Simulation summary

Calculations on La6Ir2AsSe3 [C2/m] with r²SCAN+rVV10 yield a colour CIELAB (L*) of 65, a colour CIELAB (a*) of -3, a colour CIELAB (b*) of -6 and a colour CIELAB (C*) of 7.
With r²SCAN+rVV10 shifted to the HSE06 gap, we obtain for C2H8CdCl2N4S2 [Pmn21] an onset of direct absorption at 1 per μm of 4.91 eV, a theoretical onset above band gap of 0.28 eV, an onset of direct absorption at 10 per μm of 5.09 eV, a direct absorption at 589 nm of 0.00 per μm and an efficiency of an ideal solar cell 0.5 μm thick by direct absorption of 0.0 %.
With r²SCAN+rVV10, we obtain for Br₆Cs₂InSc [R3̄, No. 148] a shear modulus of 3.5 GPa, a Young's modulus of 10.0 GPa, a Poisson ratio of 0.41, a density of 4.09 g/cm³, a hydrostatic bulk modulus of 17.7 GPa and a universal anisotropy index of 3.5.
Calculations on MoS₄Te₂W₂ [P6̄m2, No. 187] with r²SCAN+rVV10 shifted to the HSE06 gap yield a refractive index at 589 nm (across c) of 4.57 and a refractive index at 589 nm (along c) of 3.44.
With r2SCAN, we obtain for GaMg₃Rh₄ [R3̄m, No. 166] a states at the Fermi level per eV per atom of its element (Rh 4d) of 0.49, a states at the Fermi level per eV per atom of its element (Ga 4s) of 0.045 and a states at the Fermi level per eV per atom of its element (Ga 4p) of 0.35.
Calculations on Hg₄Te₅Zn [R3m, No. 160] with r²SCAN+rVV10 yield a permittivity at 633 nm (ε1) of 14 and a permittivity at 633 nm (ε2) of 10.
Calculations on WN2 [Fd-3m] with r2SCAN yield a shear modulus of 28.2 GPa, a Young's modulus of 78.9 GPa, a Poisson ratio of 0.40, a density of 4.58 g/cm³, a hydrostatic bulk modulus of 131 GPa and a universal anisotropy index of 0.24. As measured, WN2 (hexagonal) has a density of 7700 kg/m³, or 7.7 g/cm³.
Calculations on Br₃NbTe [P2/c, No. 13] with r²SCAN+rVV10 yield a nearest neighbours (Nb–Br) of 2.55 Å and a nearest neighbours (Te–Te) of 2.69 Å.
With r2SCAN, we obtain for Bi₂O₂Se₃Sr₂ [C2/m, No. 12] a shear modulus of 21.6 GPa, a Young's modulus of 55.4 GPa, a Poisson ratio of 0.29, a density of 6.42 g/cm³, a hydrostatic bulk modulus of 41.7 GPa and a universal anisotropy index of 0.70.
With r2SCAN, we obtain for PdV2O6 [C2/c] a gap slope with pressure of -61.3 meV/GPa, a theoretical gap slope with log volume of 3.09 eV, a theoretical least direct gap slope with log volume of 3.09 eV and a hydrostatic bulk modulus of 50.5 GPa.
With HSE06, we obtain for F₆PuTi [P1̄, No. 2] a sizes of the largest moments within atomic spheres (Pu) of 4.39 μB and a sizes of the largest moments within atomic spheres (Ti) of 0.72 μB.
With r2SCAN, we obtain for Au₈NiZn₂ [C2/m, No. 12] a sizes of spin moments (with spin-orbit coupling, Ni) of 0.37 μB.
Calculations on Fe₂GaO₉Sr₃ [P3̄m1, No. 164] with r²SCAN+U yield a states at the Fermi level per eV per atom of its element (Sr 4d) of 0.010, a states at the Fermi level per eV per atom of its element (Fe 3d) of 0.17, a states at the Fermi level per eV per atom of its element (Ga 4s) of 0.006, a states at the Fermi level per eV per atom of its element (Ga 4p) of 0.021 and a states at the Fermi level per eV per atom of its element (O 2p) of 0.36.
With r2SCAN, we obtain for AgFSeSn [P4/nmm, No. 129] a field gradient Vzz (F) of 0.032 ×10²¹ V/m² and a field gradient's asymmetry (F) of 0.00.
Calculations on C₁₀H₈Cu₂N₈ [P2₁/c, No. 14] with r²SCAN+rVV10 yield an electron mass (along b) of 2.0 m_e, an electron mass (at 4° from c) of 2.3 m_e and an electron mass (at 4° from the normal to the bc plane) of 6.8 m_e.
With r2SCAN, we obtain for Ag₃GeSr₂ [Pmm2, No. 25] a mean Bader charge (Sr) of 1.40 e, a mean Bader charge (Ag) of -0.66 e and a mean Bader charge (Ge) of -0.83 e.
Calculations on NiO₆PdPu [P3̄1c, No. 163] with r²SCAN+U yield a quadrupole coupling size (O) of 6.49 MHz and a highest NQR line (O) of 1.72 MHz.
With r2SCAN, we obtain for CuGaPt [C2/m, No. 12] a volume of 14 Å³/atom.
Calculations on Ag₂Ba₅Rh [C2/c, No. 15] with r2SCAN yield a volume of 41 Å³/atom.
With r2SCAN, we obtain for FNa₃Te [Pm3̄m, No. 221] a bulk modulus of 33 GPa.
Calculations on CeCm(PO₄)₂ [I4̄m2, No. 119] with r²SCAN+U yield a distance to the next valence band of its spin of 2.88 eV and a distance to the valence top of the other spin of 2.41 eV.
With r²SCAN+U, we obtain for BaMnMo₂O₈ [R3̄, No. 148] an electron density of states mass of 10 m_e, an effective density of conduction states at 300 K of 7.9e+20 per cm³, a distance to the next conduction band of its spin of 0.00 eV, a hole mass of 12 m_e, a hole density of states mass of 9.9 m_e and an effective density of valence states at 300 K of 7.9e+20 per cm³.
With r2SCAN, we obtain for CuO₆Pd₂Pt [Cmmm, No. 65] a log moment slope with log volume of 0.55 and a hydrostatic bulk modulus of 199 GPa.
Calculations on Sc5Rh2Ga5 [Immm] with r2SCAN yield a mean interband ε2 from 800 to 2500 nm of 30.